Calculated properties

H at an interstitial site in amorphous InGaZnO<sub>4</sub> formed by cooling at 3 K/ps (q = -1, H attached to an O that binds Zn at 2.07 Å, In at 2.22 Å and In at 2.29 Å, with the second-nearest O 2.13 Å from H) was studied in r²SCAN (remark: a learned potential made the glass; this method's wavenumbers just missed their lab check), where its ν_O-H (harmonic) equals 3582 1/cm, its O-H bond length equals 0.975 Å and its Bader charge of the hydrogen atom equals 0.57 e.